Crystal & Symmetry & Functional & Result \\
\hline
MnHgSe2 & R-3m & r²SCAN+rVV10 & unsigned on-site spin magnetic moment (Mn, w/ SOC) 3.27 Bohr magnetons; net μ_spin (SOC) 3.01 μB per formula unit \\
Cm2BrCl5 & Pm & r²SCAN+rVV10 & size of the spin moment μ_S per curium atom with spin-orbit interaction included 6.59 Bohr magnetons \\